Computed values

At the PBEsol level, HfLiTeSe [R3m] (at 8 GPa) shows a volume per atom of 19.0 Å3/atom.
According to revPBE, SnSi2Ge3 [Cc] has a volume per atom of 24.7 Å3/atom.
At the PBEsol level, PbCr3P [P-421m, no. 113] (remark: doubtful) shows a crystallographic density D_x of 8.601 g/cc, a ⟨d_NN⟩ of 2.363 Å, a unit-cell edge length a of 5.584 Å, a c of 4.881 Å and a mean distance d_avg of the 14 nearest atoms from the Pb site of 2.968 Å.
According to LDA, alpha-lithium gallate has a relative energy E_rel (reference: Pna21 structure) of -53.05 meV/atom.